formula, space group, case, method, remark, result
gas-phase dissociative electron attachment e⁻ + BMe3 → BMe2⁻ + CH3, -, -, ωB97M-V//ωB97X-D3(BJ), not checked against measurements, thermochemical threshold energy at 0 K 4.43 eV
the gas-phase oxidative addition Pt(PF3)3 + H2O → PtH(OH)(PF3)3, -, -, ωB97M-V//ωB97X-D3(BJ), "this method missed its lab check on transition metals' reaction enthalpies; a species has a lower, rearranged form", reaction enthalpy at 298 K 94.3 kJ/mol; Gibbs energy of reaction at 100 °C and 1 bar 146.8 kJ/mol; Gibbs energy of reaction at 200 °C and 1 bar 161.2 kJ/mol; Gibbs energy of reaction at 300 °C and 1 bar 175.5 kJ/mol; Gibbs energy of reaction at 400 °C and 1 bar 189.6 kJ/mol
"α-quartz SiO2(0001) with a geminal silanol density of 9.7 nm⁻², after 0.7 nm⁻² of surface OH was swapped for F", -, cell area 1.44 nm², r²SCAN+rVV10, -, number of broken back bonds in the cell 0.0
the reaction BH* → B* + H* on Mo(110) precovered with 10.7 F per nm², -, 1.12 nm² cell, rev-vdW-DF2, "this method missed its lab check on clean surfaces' barriers; the layer has a lower arrangement that the search missed; the barrier may be too high, as the path starts above the reactants' lowest state", "reverse activation barrier from the separately adsorbed products 0.50 eV; energy of the transition state less that on the clean surface, both relative to the gas 0.47 eV"
As_Si substitutional defect at the (114) symmetric [1-10]-tilt grain boundary in C11b MoSi2, -, 0.81 nm² per solute atom, RPBE, not checked against measurements; the fracture surfaces are metastable, Rice-Wang change in the work of separation per solute atom (negative if embrittling) (solute at its most stable site on either fracture surface) -1.29 eV
initially clean Si(100)-p(2×2) (asymmetric dimers) with 1.7 F/nm² added, -, "recoil ejection of F from the surface, outward normal impulse on an outermost fluorine atom bound to 1 surface silicon atom, 1.18 nm² simulation cell at 0 K", r²SCAN molecular dynamics, not checked against measurements, outward kinetic energy left to the F once it has escaped (estimated after a recoil of 6.785 eV) 0.16 eV; outward kinetic energy left to the F once it has escaped (estimated after a recoil of 8.339 eV) 2.01 eV
"NH2/NH3-terminated AlN(0001) (3:1 ratio, all surface Al atoms capped)", -, "band of the N-H stretch of hydrogen-bonded NH3 bonded to Al (the higher in wavenumber of 2 such; 3 modes per cell), simulation cell of 1.0 nm²", GGA-PBEsol, the slab has an unscreened polarization field, harmonic wavenumber (intensity-weighted mean) 3053 cm-1
the gas-phase dissociation InMe2(SiCl3)⁺ → InMe(SiCl3) + CH3⁺, -, -, ωB97M-V//ωB97X-D3(BJ), not checked against measurements, dissociation energy at 0 K 4.20 eV
the gas-phase ligand exchange Ir(acac)(CO)2 + SiH2I2 → IrI(CO)2 + SiH2IOC(CH3)(CHC(CH3)(O)), -, acac: acetylacetonate, r²SCAN-D4//ωB97X-D3(BJ), not checked against measurements, "transition-state enthalpy at 298 K (relative to the separated reactants, singlet path, step 1 of 2) 75.3 kJ/mol"
nickel monoaluminide, Pm-3m, "freestanding 0.43-nm-thick (100)-oriented thin film, atomic layers: 3, termination: Al on both faces", RPBE on rescaled r²SCAN geometries, -, density of states at the Fermi level 0.608 states/(eV atom)
substitutional defect Ge_W in an unsupported 2H-WS2 sheet one monolayer thick, -, -, HSE, not checked against measurements, formation energy when neutral (from diamond-structure Ge and bcc W) 5.71 eV
"indium gallium oxide (amorphous, 1 In per 1 Ga)", -, "H atom (neighbours Ga at 1.58 Å (which has 3 O), In at 2.29 Å (5 O); nearest O at 2.75 and 2.84 Å) at an O vacancy holding one H (charge 0; as H on metal; the missing O was bonded to 2 In and 1 Ga; nearest metals Ga at 1.8 Å, In at 2.3 Å, In at 2.6 Å, In at 3.7 Å and In at 3.7 Å)", LAK on r²SCAN geometries, a learned potential made the glass; it may ionize in a larger cell; this form is never the stable one in HSE06, net s spin on the atom (in its PAW sphere) 0.004 electrons
"H atom transfer from adsorbed SiHI to the Si-terminated CoSi2(111) surface, leaving SiI*", -, -, optB88-vdW//rev-vdW-DF2, not checked against measurements, reaction energy (each species adsorbed separately) 0.02 eV
a-Si3N4 with 4.3 NH2/nm² and 4.3 NH/nm², -, "reaction N-H* + Ru(acac)3 → N-Ru(acac)2* + Hacac (Ru(acac)3 = tris(acetylacetonato)ruthenium) at a full inhibitor layer of acetic acid (bound by AcOH + NH2* → C2H3O2* + NH3; 4.3 per nm²), less one molecule per cell,, surface cell area 1.16 nm², p = 10 Pa", transition-state theory on HSE06-D3(BJ)//r²SCAN+rVV10, "not checked against measurements; from a constrained structure, not a true saddle; its edge-sharing tetrahedra may be unusually reactive; one patch of a glass that a learned potential made; the slab has a lower form; with estimated vibrations", "log10 of the net rate per site in s⁻¹, ignoring competing reactions (150 °C) -24.1; log10 of the net rate per site in s⁻¹, ignoring competing reactions (250 °C) -20.2; log10 of the net rate per site in s⁻¹, ignoring competing reactions (350 °C) -17.6"
regular Si-N bond near the interface of nitrided SiO2 on Si(001), -, "1.5 Å into the amorphous SiO2 from interface 1, total charge 0, reaction: Si-N + H2 → Si-H + H-N", RPBE, one path at one site in one model; may include a change elsewhere in the stack; not checked against measurements, reverse barrier 1.73 eV
"indium gallium oxide (amorphous, 2 In per 1 Ga)", -, "Ga atom (bonded to 4 O; 2.77 Å from the defect) at an O vacancy holding one H (charge -1; as H on metal; the missing O was bonded to 3 In and 1 Ga; nearest metals In at 1.7 Å, Ga at 2.2 Å, In at 2.2 Å, Ga at 2.5 Å and Ga at 3.5 Å)", HSE06 on r²SCAN geometries, "such values missed their lab check; a learned potential made the glass; metals trap two of the electrons, and in HSE06 such forms are almost never as stable as charge +1; the sign means little, as η is near 1", quadrupole coupling C_Q of ⁷¹Ga -15.3 MHz